r2SCAN gives monoclinic Ti2Ir2BiSb in Pm, #6 an effective electron mass m*e (∥ [101]) of 0.77 m_e, an effective electron mass m*e (∥ [10−1]) of 0.83 m_e and an electron effective mass me* along the b direction of 0.85 m_e.
r²SCAN+rVV10 predicts that chalcopyrite silver indium diselenide has an electron effective mass in the ab plane of 0.079 m_e and an electron effective mass along the c axis of 0.064 m_e.
r2SCAN gives monoclinic Sr2Pb(OH)8 in P2_1/c, #14 a me* at 9° from a of 0.55 m_e, an electron effective mass me* along the b direction of 0.71 m_e and an effective electron mass at 9° to the ab-plane normal of 0.75 m_e.
r2SCAN gives Ca5CrN5 in Pbcm an electron mass parallel to the a-axis of 3.0 m_e and an electron effective mass along the c axis of 4.8 m_e.
r²SCAN+rVV10 gives C8H9BrN2O4 in P-1 a me* at 10° from [110] of 8.9 m_e and a me* at 13° from [1−10] of 22 m_e.
r²SCAN+rVV10 gives rhombohedral BaIn2SnBr6 in R3, #146 an electron effective mass in the ab plane of 2.3 m_e and an electron effective mass along the c axis of 0.60 m_e.
r²SCAN+rVV10 gives orthorhombic CsTl2HCl4 in Fmm2, #42 an electron effective mass along the c axis of 0.23 m_e, an electron mass parallel to the a-axis of 0.34 m_e and an electron effective mass me* along the b direction of 8.2 m_e.
r2SCAN gives monoclinic Na2LiTlF6 in P2_1/c, #14 an effective electron mass at 10° to the ab-plane normal of 0.86 m_e, an electron effective mass me* along the b direction of 0.91 m_e and a me* at 10° from a of 0.93 m_e.
r2SCAN predicts that tetragonal Ra3CaF8 in I4/mmm, #139 has an electron effective mass in the ab plane of 0.51 m_e and an electron effective mass along the c axis of 0.56 m_e.
r2SCAN predicts that triclinic strontium iodate in P-1, #2 has a me* at 9° from [1−10] of 1.5 m_e, a me* at 6° from [101] of 2.5 m_e and a me* at 18° from [11−1] of 5.1 m_e.
r²SCAN+rVV10 predicts that tetragonal ordered FeTe0.75S0.25 in P4mm, #99 has an electron effective mass in the ab plane of 2.5 m_e and an electron effective mass along the c axis of 6.6 m_e.
r²SCAN+rVV10 predicts that monoclinic Y2MgTe4 in C2/m, #12 has an electron effective mass me* along the b direction of 0.38 m_e, a conduction-band effective mass at 4° from the c axis of 0.43 m_e and a CB effective mass me* at 4° from the a* direction of 2.1 m_e.